* CuAs₂ [P2₁/c]: r2SCAN bulk modulus divided by modulus of rigidity 1.86, P-wave velocity VP 4.64 km/s, transverse acoustic velocity 2.59 km/s, Debye sound velocity vD 2.89 km/s, θ_Debye 320 K, minimum phonon thermal conductivity 0.76 W/m·K
* orthorhombic CaZrO3 [Pnma]: r2SCAN bulk modulus divided by modulus of rigidity 1.75, P-wave velocity VP 7.90 km/s, transverse acoustic velocity 4.50 km/s, Debye sound velocity vD 5.00 km/s, θ_Debye 635 K, minimum phonon thermal conductivity 1.7 W/m·K
* ScY₂S₃ [P3̄m1]: r2SCAN (remark: metallic, and in good metals electrons carry most of the heat) bulk modulus divided by modulus of rigidity 1.98, P-wave velocity VP 6.19 km/s, transverse acoustic velocity 3.40 km/s, Debye sound velocity vD 3.79 km/s, θ_Debye 416 K, minimum phonon thermal conductivity 0.98 W/m·K
* PtZrSi₃ [P2/m]: r2SCAN (remark: metallic, and in good metals electrons carry most of the heat) bulk modulus divided by modulus of rigidity 2.10, P-wave velocity VP 5.87 km/s, transverse acoustic velocity 3.17 km/s, Debye sound velocity vD 3.53 km/s, θ_Debye 412 K, minimum phonon thermal conductivity 1.0 W/m·K
* AgScSeS [R3m]: r2SCAN bulk modulus divided by modulus of rigidity 3.38, P-wave velocity VP 4.43 km/s, transverse acoustic velocity 2.04 km/s, Debye sound velocity vD 2.30 km/s, θ_Debye 243 K, minimum phonon thermal conductivity 0.60 W/m·K
* Ag2BeSiTe4 [I-4]: r2SCAN+rVV10 bulk modulus divided by modulus of rigidity 2.67, P-wave velocity VP 3.71 km/s, transverse acoustic velocity 1.85 km/s, Debye sound velocity vD 2.08 km/s, θ_Debye 205 K, minimum phonon thermal conductivity 0.45 W/m·K
* pyrochlore Ta₂Sn₂O₇: r2SCAN bulk modulus divided by modulus of rigidity 1.80, P-wave velocity VP 6.06 km/s, transverse acoustic velocity 3.43 km/s, Debye sound velocity vD 3.81 km/s, θ_Debye 475 K, minimum phonon thermal conductivity 1.3 W/m·K
* Mn4ZnInC2 [P-6m2]: r2SCAN (remark: metallic, and in good metals electrons carry most of the heat) bulk modulus divided by modulus of rigidity 1.47, P-wave velocity VP 6.08 km/s, transverse acoustic velocity 3.63 km/s, Debye sound velocity vD 4.01 km/s, θ_Debye 519 K, minimum phonon thermal conductivity 1.4 W/m·K
* Mo₄K₂O₁₃ [P1̄]: r2SCAN bulk modulus divided by modulus of rigidity 2.10, P-wave velocity VP 3.54 km/s, transverse acoustic velocity 1.91 km/s, Debye sound velocity vD 2.13 km/s, θ_Debye 257 K, minimum phonon thermal conductivity 0.67 W/m·K
* Sr5O4 [I4/m]: r2SCAN bulk modulus divided by modulus of rigidity 1.52, P-wave velocity VP 5.25 km/s, transverse acoustic velocity 3.11 km/s, Debye sound velocity vD 3.44 km/s, θ_Debye 377 K, minimum phonon thermal conductivity 0.86 W/m·K
* Sc4Rh3Au [P4/mmm]: r2SCAN (remark: metallic, and in good metals electrons carry most of the heat) bulk modulus divided by modulus of rigidity 2.61, P-wave velocity VP 5.05 km/s, transverse acoustic velocity 2.55 km/s, Debye sound velocity vD 2.86 km/s, θ_Debye 329 K, minimum phonon thermal conductivity 0.84 W/m·K
* Ni₂Sc₅Sb [I4/mcm]: r2SCAN (remark: metallic, and in good metals electrons carry most of the heat) bulk modulus divided by modulus of rigidity 3.29, P-wave velocity VP 4.81 km/s, transverse acoustic velocity 2.24 km/s, Debye sound velocity vD 2.52 km/s, θ_Debye 277 K, minimum phonon thermal conductivity 0.70 W/m·K
* Ti₃CoCu₂S₈ [R3̄m]: r2SCAN (remark: metallic, and in good metals electrons carry most of the heat) bulk modulus divided by modulus of rigidity 2.60, P-wave velocity VP 6.13 km/s, transverse acoustic velocity 3.09 km/s, Debye sound velocity vD 3.47 km/s, θ_Debye 400 K, minimum phonon thermal conductivity 1.0 W/m·K
* Au₂NiTa [P4mm]: r2SCAN (remark: metallic, and in good metals electrons carry most of the heat) bulk modulus divided by modulus of rigidity 5.41, P-wave velocity VP 3.68 km/s, transverse acoustic velocity 1.42 km/s, Debye sound velocity vD 1.61 km/s, θ_Debye 191 K, minimum phonon thermal conductivity 0.58 W/m·K
* LiSr₂CN₂Br₃ [Fd3̄m]: r2SCAN bulk modulus divided by modulus of rigidity 2.58, P-wave velocity VP 3.97 km/s, transverse acoustic velocity 2.01 km/s, Debye sound velocity vD 2.25 km/s, θ_Debye 240 K, minimum phonon thermal conductivity 0.57 W/m·K
* IrSrGe₂ [Cmcm]: r2SCAN (remark: metallic, and in good metals electrons carry most of the heat) bulk modulus divided by modulus of rigidity 2.82, P-wave velocity VP 4.04 km/s, transverse acoustic velocity 1.98 km/s, Debye sound velocity vD 2.23 km/s, θ_Debye 239 K, minimum phonon thermal conductivity 0.58 W/m·K
* V₄Y₃LaO₁₆ [C222]: r2SCAN bulk modulus divided by modulus of rigidity 2.77, P-wave velocity VP 6.71 km/s, transverse acoustic velocity 3.31 km/s, Debye sound velocity vD 3.72 km/s, θ_Debye 462 K, minimum phonon thermal conductivity 1.3 W/m·K
* Ag2ZnF8 [P21/c]: r2SCAN bulk modulus divided by modulus of rigidity 2.01, P-wave velocity VP 3.41 km/s, transverse acoustic velocity 1.86 km/s, Debye sound velocity vD 2.08 km/s, θ_Debye 260 K, minimum phonon thermal conductivity 0.70 W/m·K
* TiNi2Zn3 [Fd-3m]: r2SCAN (remark: metallic, and in good metals electrons carry most of the heat) bulk modulus divided by modulus of rigidity 2.74, P-wave velocity VP 5.05 km/s, transverse acoustic velocity 2.50 km/s, Debye sound velocity vD 2.81 km/s, θ_Debye 352 K, minimum phonon thermal conductivity 0.99 W/m·K
* PtIr₃Zr₂Si₄ [P4̄m2]: r2SCAN (remark: metallic, and in good metals electrons carry most of the heat) bulk modulus divided by modulus of rigidity 3.37, P-wave velocity VP 5.23 km/s, transverse acoustic velocity 2.41 km/s, Debye sound velocity vD 2.72 km/s, θ_Debye 323 K, minimum phonon thermal conductivity 0.89 W/m·K
* W₂NiLi₂O₈ [P1̄]: r2SCAN+U bulk modulus divided by modulus of rigidity 1.87, P-wave velocity VP 5.54 km/s, transverse acoustic velocity 3.10 km/s, Debye sound velocity vD 3.45 km/s, θ_Debye 472 K, minimum phonon thermal conductivity 1.4 W/m·K
* Rb₂OHBr [P2₁/m]: r2SCAN+rVV10 bulk modulus divided by modulus of rigidity 2.26, P-wave velocity VP 2.90 km/s, transverse acoustic velocity 1.53 km/s, Debye sound velocity vD 1.71 km/s, θ_Debye 173 K, minimum phonon thermal conductivity 0.38 W/m·K
* IrFe₄Zr [F4̄3m]: r2SCAN (remark: metallic, and in good metals electrons carry most of the heat) bulk modulus divided by modulus of rigidity 2.10, P-wave velocity VP 5.40 km/s, transverse acoustic velocity 2.91 km/s, Debye sound velocity vD 3.25 km/s, θ_Debye 405 K, minimum phonon thermal conductivity 1.1 W/m·K
* Ca2Rh2In [C2/c]: r2SCAN (remark: metallic, and in good metals electrons carry most of the heat) bulk modulus divided by modulus of rigidity 2.50, P-wave velocity VP 4.25 km/s, transverse acoustic velocity 2.17 km/s, Debye sound velocity vD 2.43 km/s, θ_Debye 258 K, minimum phonon thermal conductivity 0.61 W/m·K
* Sn2GeAsP2 [Fmm2]: r2SCAN (remark: metallic, and in good metals electrons carry most of the heat) bulk modulus divided by modulus of rigidity 1.70, P-wave velocity VP 4.64 km/s, transverse acoustic velocity 2.67 km/s, Debye sound velocity vD 2.96 km/s, θ_Debye 316 K, minimum phonon thermal conductivity 0.71 W/m·K
* Sr₁₀Si₆F [I4̄2m]: r2SCAN (remark: metallic, and in good metals electrons carry most of the heat) bulk modulus divided by modulus of rigidity 1.39, P-wave velocity VP 4.49 km/s, transverse acoustic velocity 2.72 km/s, Debye sound velocity vD 3.01 km/s, θ_Debye 288 K, minimum phonon thermal conductivity 0.57 W/m·K
* InPt₂Ge₂ [C2/m]: r2SCAN (remark: metallic, and in good metals electrons carry most of the heat) bulk modulus divided by modulus of rigidity 2.85, P-wave velocity VP 3.92 km/s, transverse acoustic velocity 1.91 km/s, Debye sound velocity vD 2.15 km/s, θ_Debye 242 K, minimum phonon thermal conductivity 0.62 W/m·K
* V₅MgO₁₀ [P1]: r2SCAN+U bulk modulus divided by modulus of rigidity 2.39, P-wave velocity VP 7.59 km/s, transverse acoustic velocity 3.93 km/s, Debye sound velocity vD 4.40 km/s, θ_Debye 589 K, minimum phonon thermal conductivity 1.7 W/m·K
* Ga₂Cu₃CaSb₂O₁₂ [Pn3̄]: r2SCAN bulk modulus divided by modulus of rigidity 1.95, P-wave velocity VP 7.37 km/s, transverse acoustic velocity 4.06 km/s, Debye sound velocity vD 4.53 km/s, θ_Debye 618 K, minimum phonon thermal conductivity 1.8 W/m·K
* MgCaSrP₂ [Cmc2₁]: r2SCAN+rVV10 bulk modulus divided by modulus of rigidity 1.47, P-wave velocity VP 5.76 km/s, transverse acoustic velocity 3.44 km/s, Debye sound velocity vD 3.81 km/s, θ_Debye 390 K, minimum phonon thermal conductivity 0.83 W/m·K
* ZnY₈Te₄S₃ [R3̄m]: r2SCAN+rVV10 (remark: metallic, and in good metals electrons carry most of the heat) bulk modulus divided by modulus of rigidity 1.81, P-wave velocity VP 4.76 km/s, transverse acoustic velocity 2.69 km/s, Debye sound velocity vD 2.99 km/s, θ_Debye 303 K, minimum phonon thermal conductivity 0.65 W/m·K
* Al₂Au₂Ni₃ [R3̄m]: r2SCAN (remark: metallic, and in good metals electrons carry most of the heat) bulk modulus divided by modulus of rigidity 3.66, P-wave velocity VP 4.45 km/s, transverse acoustic velocity 1.99 km/s, Debye sound velocity vD 2.25 km/s, θ_Debye 279 K, minimum phonon thermal conductivity 0.82 W/m·K